formula; space group; functional; ΔEf [eV per atom]
ScZr2Ru4Ga; R-3m; DFT (r2SCAN); -0.65
SrIrBN; P4/nmm; DFT (r2SCAN); -0.88
rhombohedral MgZr3Co8; R3m, No. 160; DFT (r2SCAN); -0.19
tetragonal BaHfIr; P4/nmm, No. 129; DFT (r2SCAN); -0.60
BaNi8As4; I4/m; DFT (r2SCAN); -0.45
hexagonal CoSn8; P-62m, No. 189; DFT (r2SCAN); 0.18
tetragonal Zr6PdZn; I4/mmm, No. 139; DFT (r2SCAN); -0.24
trigonal TlCdAsBr6; P312, No. 149; r2SCAN+rVV10; -0.73
Na3FeSiO4(CO3); P21/m; r2SCAN+U; -2.21
monoclinic Nd2(XeF2)5(AsF6)6; C2/m, No. 12; r2SCAN+rVV10; -2.22
tetragonal Ca2PdAuN; P4/mmm, No. 123; DFT (r2SCAN); -0.74
orthorhombic FePCl8; Pbcm, No. 57; r2SCAN+U+rVV10; -0.89